DFT results

| compound | space group | method | total magnetic moment per atom [Bohr magnetons per atom] |
|---|---|---|---|
| U2NBiSe2 | P-4m2 | PBEsol+SOC | 0.6 |